MgBe2Al2N4 (space group No. 164) by HSE => HSE06 conduction-band complexity factor 6.1, effective mass m* of electrons along the axis of smallest mass from the HSE06 hybrid functional 0.51 m₀, HSE06 electron effective mass along the heaviest direction 0.66 m₀, HSE06 minimum direct CB1–CB2 splitting near the CBM 0.21 eV, assured electron Fermi-surface complexity factor N_v*K* at the HSE06 level 1.5, assured electron density-of-states effective mass (HSE06) 0.59 m₀